{"formula": "rhombohedral Li2MnSnBr6", "sg": "R3, rhombohedral", "xc": "HSE06", "magnitude of the largest Mn magnetic moment within atomic spheres [μ_B]": 4.56}